180° (010) wall between ferroelectric domains of Pca21 orthorhombic ZrO₂, tetragonal pattern retained, polar layers in registry, εa = -1.5% and εb = 0% normal to the polar axis by r2SCAN+rVV10 => mean Zr bond length inside a domain 2.153 Å, mean Zr bond length at the domain wall 2.228 Å, average Zr bond length in the activated state for wall propagation 2.230 Å